Calculated properties

r²SCAN+U predicts that TaCrTb2O7 (P4122) (temperature: 300) has a four-phonon contribution to the total scattering rate of heat-carrying phonons at 300 K (BTE, r2SCAN+U) of 20.1 % and a Λ_50 (r2SCAN+U phonon BTE, 300 K) of 12.0 nm.
r²SCAN+U gives paramelaconite (Cu4O3) (temperature: 300) a four-phonon contribution to the total scattering rate of heat-carrying phonons at 300 K (BTE, r2SCAN+U) of 17.2 %, a Λ_50 (r2SCAN+U phonon BTE, 300 K) of 42.0 nm and a gain in phonon thermal conductivity at 300 K with a single isotope per element (r2SCAN with a Hubbard U) of 3.1 %.